{"compound": "GaInMo₂O₆", "space_group": "Pm, No. 6", "method": "optPBE-vdW", "ΔHf [eV per atom]": -1.64}
{"compound": "Nb3Si2", "space_group": "P4/mbm", "method": "PET-MAD-S 1.6 (machine-learned potential)", "ΔHf [eV per atom]": -0.73}
{"compound": "PbS₂Sn", "space_group": "R-3m, No. 166", "method": "DFT-PBEsol", "ΔHf [eV per atom]": -0.51}
{"compound": "BaLa2Se4", "space_group": "Fd-3m", "method": "PET-MAD-S 1.6 (machine-learned potential)", "ΔHf [eV per atom]": -2.27}
{"compound": "InNbTi", "space_group": "I4mm, No. 107", "method": "DFT-r2SCAN", "ΔHf [eV per atom]": -0.09}
{"compound": "Ga₂TiZn", "space_group": "P4/mmm, No. 123", "method": "DFT-PBEsol", "ΔHf [eV per atom]": -0.43}
{"compound": "RhSn₂", "space_group": "Fm-3m, No. 225", "method": "DFT-HSE06", "ΔHf [eV per atom]": -0.54}
{"compound": "CGe₇", "space_group": "Cm, No. 8", "method": "DFT-PBEsol", "ΔHf [eV per atom]": 0.33}
{"compound": "S₃Sc₂SeZn", "space_group": "Cm, No. 8", "method": "SevenNet-0 (machine-learned potential)", "ΔHf [eV per atom]": -1.34}
{"compound": "Co₄GeSi₃Y₄", "space_group": "I4mm, No. 107", "method": "DFT-PBEsol", "ΔHf [eV per atom]": -0.79}
{"compound": "HgGa4P4Se", "space_group": "R3m", "method": "DFT-r2SCAN", "ΔHf [eV per atom]": -0.45}
{"compound": "Br₃I₂NbRb₂Se", "space_group": "Fmm2, No. 42", "method": "mBEEF", "ΔHf [eV per atom]": -1.34}